With r2SCAN+rVV10 shifted to the HSE06 gap, we obtain for Li$_2$PoO$_3$ (space group Cmme) an index of refraction along a at a wavelength of 589 nm of 2.12, an index of refraction for b-polarized light (589 nm) of 1.89 and a c-axis refractive index at 589 nm of 1.82.
Calculations on RbTaSBr$_4$ (space group C2) with r2SCAN+rVV10 shifted to the HSE06 gap yield a refractive index n at 50° from [100] (λ = 589 nm) of 2.18, a refractive index at 589 nm at 30° to the c axis of 2.22 and an index of refraction for b-polarized light (589 nm) of 2.33.
With r2SCAN shifted to the HSE06 gap, we obtain for Zn(BH$_4$)$_2$ (space group I4$_1$22) a refractive index perpendicular to the c axis at 589 nm of 1.47 and a c-axis refractive index at 589 nm of 1.50.
Calculations on CsMnRu$_2$O$_8$ (space group P$\bar{1}$) with r2SCAN shifted to the HSE06 gap yield a refractive index at 589 nm at 39° to the c axis of 2.70, a real part of the refractive index at 589 nm with the electric field 29° off the b axis of 3.70 and a refractive index n at 48° from [100] (λ = 589 nm) of 5.15.
Calculations on Li$_2$AgTiF$_8$ (space group Cmmm) with r2SCAN shifted to the HSE06 gap yield an index of refraction along a at a wavelength of 589 nm of 2.01, an index of refraction for b-polarized light (589 nm) of 1.55 and a c-axis refractive index at 589 nm of 1.67.
Calculations on C12H16INO2S (space group P21) with r2SCAN+rVV10 shifted to the HSE06 gap yield an index of refraction for b-polarized light (589 nm) of 1.69, a refractive index at 589 nm at 4° to the c axis of 1.81 and a n (λ = 589 nm, E nearly ⊥ bc) of 1.83.
With r2SCAN+rVV10 shifted to the HSE06 gap, we obtain for C$_{23}$H$_{18}$Ag$_2$N$_{12}$ (space group P1) a refractive index at 589 nm at 28° to the c axis of 1.64, a refractive index n at 17° from [100] (λ = 589 nm) of 1.77 and a real part of the refractive index at 589 nm with the electric field 21° off the b axis of 1.96.
Calculations on SrIn$_2$TiF$_8$ (space group P2/m) with r2SCAN+U+rVV10 shifted to the HSE06 gap yield a refractive index at 589 nm at 34° to the c axis of 1.89, an index of refraction for b-polarized light (589 nm) of 2.17 and a refractive index n at 38° from [100] (λ = 589 nm) of 2.20.
With r2SCAN+rVV10 shifted to the HSE06 gap, we obtain for C$_{13}$H$_{15}$NO (space group P$\bar{1}$) a refractive index at 589 nm at 26° to the c axis of 1.57, a refractive index n at 15° from [100] (λ = 589 nm) of 1.82 and a real part of the refractive index at 589 nm with the electric field 51° off the b axis of 1.97.
Calculations on C$_{15}$H$_{19}$ClN$_2$Pd (space group P$\bar{1}$) with r2SCAN+rVV10 shifted to the HSE06 gap yield a refractive index at 589 nm at 36° to the c axis of 1.75, a real part of the refractive index at 589 nm with the electric field 42° off the b axis of 1.80 and a refractive index n at 46° from [100] (λ = 589 nm) of 1.95.
With r2SCAN+rVV10 shifted to the HSE06 gap, we obtain for BSe (space group R3m) a refractive index perpendicular to the c axis at 589 nm of 2.79 and a c-axis refractive index at 589 nm of 2.34.
With r2SCAN+rVV10 shifted to the HSE06 gap, we obtain for C12H16Cl2CuN4O8 (space group P-1) a real part of the refractive index at 589 nm with the electric field 34° off the b axis of 1.55, a real part of the refractive index at 589 nm with the electric field 58° off the b axis of 1.78 and a refractive index n at 33° from [100] (λ = 589 nm) of 1.79.
Calculations on Ba$_6$As$_2$NBr$_3$ (space group C2/m) with r2SCAN+rVV10 shifted to the HSE06 gap yield an index of refraction at 589 nm for light polarized perpendicular to the ab-plane of 2.59, an index of refraction for b-polarized light (589 nm) of 2.76 and an index of refraction along a at a wavelength of 589 nm of 2.81.
Calculations on Mg$_3$HgO$_4$ (space group Pmn2$_1$) with r2SCAN shifted to the HSE06 gap yield an index of refraction along a at a wavelength of 589 nm of 1.99, an index of refraction for b-polarized light (589 nm) of 1.96 and a c-axis refractive index at 589 nm of 2.02.
Calculations on K$_2$AgCeCl$_8$ (space group P$\bar{1}$) with r2SCAN+rVV10 shifted to the HSE06 gap yield a refractive index at 589 nm at 32° to the c axis of 1.66, a refractive index n at 35° from [100] (λ = 589 nm) of 2.05 and a real part of the refractive index at 589 nm with the electric field 49° off the b axis of 2.29.
Calculations on OsC3O3I2 (space group C2/m) with r2SCAN+rVV10 shifted to the HSE06 gap yield an index of refraction for b-polarized light (589 nm) of 2.12, a refractive index at 589 nm at 37° to the c axis of 2.13 and a refractive index n at 19° from [100] (λ = 589 nm) of 2.25.
Calculations on MnScInBr6 (space group P312) with r2SCAN+U+rVV10 shifted to the HSE06 gap yield a refractive index perpendicular to the c axis at 589 nm of 2.12 and a c-axis refractive index at 589 nm of 2.14.
With r2SCAN shifted to the HSE06 gap, we obtain for LiLa$_4$PdO$_8$ (space group Cmmm) an index of refraction along a at a wavelength of 589 nm of 1.71, an index of refraction for b-polarized light (589 nm) of 2.03 and a c-axis refractive index at 589 nm of 1.56.
Calculations on BaLaAuSe$_3$ (space group P2$_1$/m) with r2SCAN+rVV10 shifted to the HSE06 gap yield an index of refraction for b-polarized light (589 nm) of 2.94, a c-axis refractive index at 589 nm of 2.93 and an index of refraction for 589 nm light polarized perpendicular to the bc-plane of 3.09.
Calculations on Pb$_4$Bi$_2$S$_7$ (space group R$\bar{3}$m) with r2SCAN shifted to the HSE06 gap+SOC yield a refractive index perpendicular to the c axis at 589 nm of 4.54 and a c-axis refractive index at 589 nm of 4.42.
With r2SCAN+rVV10 shifted to the HSE06 gap, we obtain for Bi$_4$SiSe$_7$ (space group P$\bar{3}$m1) a refractive index perpendicular to the c axis at 589 nm of 5.59 and a c-axis refractive index at 589 nm of 5.82.
Calculations on CdNpCl$_6$ (space group C2/m) with r2SCAN+rVV10 shifted to the HSE06 gap yield an index of refraction for b-polarized light (589 nm) of 1.84, a refractive index n at 52° from [100] (λ = 589 nm) of 1.89 and a refractive index at 589 nm at 34° to the c axis of 1.90.
With r2SCAN+U shifted to the HSE06 gap, we obtain for Li$_3$Fe(CO$_3$)(PO$_4$) (space group P2$_1$/m) an index of refraction for b-polarized light (589 nm) of 1.61, a refractive index n at 36° from [100] (λ = 589 nm) of 1.68 and a refractive index at 589 nm at 29° to the c axis of 1.69.
With r2SCAN+rVV10 shifted to the HSE06 gap, we obtain for LiPuI$_4$ (space group P2/m) a refractive index n at 25° from [100] (λ = 589 nm) of 2.01, an index of refraction for b-polarized light (589 nm) of 2.07 and a refractive index at 589 nm at 24° to the c axis of 2.09.
With r2SCAN+rVV10 shifted to the HSE06 gap, we obtain for BaBi$_2$S$_4$ (space group P$\bar{6}$) a refractive index perpendicular to the c axis at 589 nm of 3.38 and a c-axis refractive index at 589 nm of 3.81.
With r2SCAN+U shifted to the HSE06 gap, we obtain for Ca$_2$MgFe(CO$_3$)$_4$ (space group P$\bar{1}$) a real part of the refractive index at 589 nm with the electric field 28° off the b axis of 1.56, a refractive index n at 30° from [100] (λ = 589 nm) of 1.77 and a refractive index at 589 nm at 52° to the c axis of 1.78.
With r2SCAN shifted to the HSE06 gap, we obtain for SrZnAsO (space group P$\bar{3}$m1) a refractive index perpendicular to the c axis at 589 nm of 3.06 and a c-axis refractive index at 589 nm of 2.65.
Calculations on Ca2BiSbO6 (space group R3) with r2SCAN shifted to the HSE06 gap yield a refractive index perpendicular to the c axis at 589 nm of 2.15 and a c-axis refractive index at 589 nm of 2.12.
Calculations on Cu(O$_2$)(SeO$_3$) (space group P2$_1$2$_1$2$_1$) with r2SCAN shifted to the HSE06 gap yield an index of refraction along a at a wavelength of 589 nm of 2.07, an index of refraction for b-polarized light (589 nm) of 2.92 and a c-axis refractive index at 589 nm of 2.38.
With r2SCAN+rVV10 shifted to the HSE06 gap, we obtain for GeHF$_5$ (space group Cc) an index of refraction for 589 nm light polarized perpendicular to the bc-plane of 1.36, an index of refraction for b-polarized light (589 nm) of 1.37 and a c-axis refractive index at 589 nm of 1.39.
With r2SCAN+rVV10 shifted to the HSE06 gap, we obtain for H$_3$S$_2$ (space group P1) a refractive index n at 21° from [100] (λ = 589 nm) of 1.77, a refractive index at 589 nm at 30° to the c axis of 1.83 and a real part of the refractive index at 589 nm with the electric field 45° off the b axis of 2.03.
With r2SCAN shifted to the HSE06 gap, we obtain for Zn$_2$SnSiAs$_4$ (space group I$\bar{4}$2m) a refractive index perpendicular to the c axis at 589 nm of 3.53 and a c-axis refractive index at 589 nm of 3.95.